Calculated properties

formula	symmetry	case	theory	lowest optical phonon at the zone centre (negative if imaginary) [cm⁻¹]
Ta3W	Fm-3m	keeping the V3W lattice	PET-OMat-S (machine-learned potential)	202.1